Simulation summary

Formula  Symmetry  Functional  Density [g/cm³]  Energy above competing phases [meV/atom]  Cohesive energy [eV/atom]  experimental value
CdS  C2/m  r²SCAN+rVV10  4.39  73  2.92  CdS (P63mc): cohesive energy 538 kJ/mol (heats of formation); CdS (greenockite, hexagonal, P63mc): density 4.82 g/cm³